{"formula": "gas-phase reaction Al(CH3)2Br → Al(CH3)Br + CH3", "xc": "ωB97M-V//PBE0-D3(BJ)", "remark": "not checked against measurements", "enthalpy of reaction at 298 K [kJ/mol]": 353.1}